Within DFT (r2SCAN), AlB<sub>4</sub>Nb<sub>3</sub> (space group Pmmm, orthorhombic) is found to have a shortest B–B distance of 1.81 Å, a NN Nb–B separation of 2.36 Å and a NN Al–B separation of 2.44 Å. HfTiMoPd (space group P4mm) was studied in DFT (r2SCAN), where its NN Ti–Mo separation equals 2.70 Å, its NN Hf–Mo separation equals 2.83 Å and its NN Ti–Pd separation equals 2.83 Å. C<sub>14</sub>H<sub>34</sub>B<sub>18</sub>CoOS<sub>4</sub> (space group P1, triclinic) was studied in r²SCAN+rVV10, where its NN H–O separation equals 0.96 Å, its NN H–C separation equals 1.08 Å, its NN H–B separation equals 1.18 Å, its shortest C–C distance equals 1.36 Å, its NN B–O separation equals 1.41 Å and its NN C–S separation equals 1.72 Å. Ba<sub>3</sub>Pd<sub>2</sub>Sn<sub>3</sub> (space group Cmcm, orthorhombic) was studied in DFT (r2SCAN), where its NN Pd–Sn separation equals 2.73 Å, its NN Ba–Pd separation equals 3.39 Å and its NN Ba–Sn separation equals 3.41 Å. La2Ni3RhGa4 (space group P-4m2) was studied in DFT (r2SCAN), where its NN Ni–Ga separation equals 2.43 Å, its NN Rh–Ga separation equals 2.46 Å and its NN La–Ni separation equals 3.21 Å. B<sub>3</sub>Rh<sub>2</sub>Sc (space group Cmcm, orthorhombic) was studied in DFT (r2SCAN), where its shortest B–B distance equals 1.77 Å, its NN Rh–B separation equals 2.14 Å and its NN Sc–B separation equals 2.51 Å. Within DFT (r2SCAN), CuS<sub>2</sub>Ti (space group R3m, rhombohedral) is found to have a NN Cu–S separation of 2.19 Å and a NN Ti–S separation of 2.45 Å. Within DFT (r2SCAN), CaY (space group P3m1, trigonal) is found to have a shortest Y–Y distance of 3.54 Å and a shortest Ca–Ca distance of 3.74 Å. AuInLaZn<sub>2</sub> (space group I-4m2, tetragonal) was studied in DFT (r2SCAN), where its shortest Zn–Zn distance equals 2.44 Å, its NN Au–Zn separation equals 2.69 Å, its NN Zn–In separation equals 2.69 Å and its NN La–Zn separation equals 3.34 Å. Within r²SCAN+U, Mo<sub>4</sub>Na<sub>4</sub>O<sub>16</sub>Pu (space group I4<sub>1</sub>/a, tetragonal) is found to have a NN Mo–O separation of 1.73 Å, a NN Pu–O separation of 2.34 Å and a NN Na–O separation of 2.35 Å. As<sub>2</sub>Hf<sub>6</sub>V (space group P-62m, hexagonal) was studied in DFT (r2SCAN), where its NN Hf–V separation equals 2.60 Å and its NN Hf–As separation equals 2.81 Å. Within DFT (r2SCAN), Fe<sub>4</sub>Ni<sub>4</sub>Rh<sub>5</sub> (space group I4/m, tetragonal) is found to have a shortest Ni–Ni distance of 2.45 Å, a NN Ni–Rh separation of 2.53 Å and a NN Fe–Rh separation of 2.54 Å. Within r²SCAN+rVV10, Ba<sub>2</sub>Ga (space group I4/mmm, tetragonal) is found to have a NN Ba–Ga separation of 3.46 Å. Within DFT (r2SCAN), Cu<sub>3</sub>InPd<sub>4</sub> (space group I4/mmm, tetragonal) is found to have a NN Pd–Cu separation of 2.58 Å and a NN Pd–In separation of 2.70 Å. Within DFT (r2SCAN), MnNi<sub>2</sub>Rh (space group I-4m2, tetragonal) is found to have a NN Mn–Ni separation of 2.57 Å and a NN Ni–Rh separation of 2.57 Å. Within DFT (r2SCAN), Hf2ZrCu4Si4 (space group Immm) is found to have a NN Cu–Si separation of 2.33 Å, a NN Zr–Si separation of 2.77 Å and a NN Hf–Si separation of 2.81 Å. Within DFT (r2SCAN), CMo<sub>2</sub>PrSi<sub>2</sub> (space group P4/mmm, tetragonal) is found to have a NN Mo–C separation of 2.11 Å, a shortest Si–Si distance of 2.43 Å and a NN Pr–C separation of 2.72 Å. Within r²SCAN+rVV10, Te2Br (space group Pnma) is found to have a shortest Te–Te distance of 2.83 Å and a NN Te–Br separation of 2.93 Å. As<sub>3</sub>Sc<sub>8</sub>Se<sub>4</sub> (space group C2/m, monoclinic) was studied in DFT (r2SCAN), where its NN Sc–As separation equals 2.65 Å and its NN Sc–Se separation equals 2.71 Å. Within r²SCAN+rVV10, AtClK<sub>2</sub> (space group R-3m, rhombohedral) is found to have a NN K–Cl separation of 3.19 Å and a NN K–At separation of 3.53 Å. Within DFT (r2SCAN), GaMnTa<sub>6</sub> (space group Pm-3, cubic) is found to have a shortest Ta–Ta distance of 2.54 Å, a NN Ta–Mn separation of 2.87 Å and a NN Ta–Ga separation of 2.88 Å. AlNi<sub>6</sub>Sc<sub>12</sub> (space group Im-3, cubic) was studied in DFT (r2SCAN), where its shortest Ni–Ni distance equals 2.33 Å, its NN Sc–Ni separation equals 2.45 Å and its NN Sc–Al separation equals 3.16 Å. Within r²SCAN+rVV10, Fr3H2F (space group Immm) is found to have a NN Fr–F separation of 3.06 Å and a NN Fr–H separation of 3.14 Å. BaNbNiAs2 (space group I-4m2) was studied in DFT (r2SCAN), where its NN Nb–As separation equals 2.51 Å, its NN Ni–As separation equals 2.51 Å and its NN Ba–As separation equals 3.45 Å.